First-principles data

According to HSE06 on r²SCAN+rVV10 geometries, Zr in place of Hf at the 180° domain wall on (010) in polar orthorhombic (Pca21) Hf0.5Zr0.5O2 (with the tetragonal pattern kept and the polar layers in register, cations ordered in planes that alternate along c, charge 0, defect at (0, 0, 0) of the non-polar parent's cell, one defect per 53 Å² of wall, wall moving with oxygen staying in its cation tetrahedron) (remark: not checked against measurements) has a barrier for the wall to step through the defect (easier direction) of 0.105 eV, a barrier for the wall to step through the defect (harder direction) of 0.124 eV, a highest overall climb for the wall to pass the defect (easier direction) of 0.165 eV, a highest overall climb for the wall to pass the defect (harder direction) of 0.166 eV and a barrier for the same area of wall without the defect of 0.145 eV.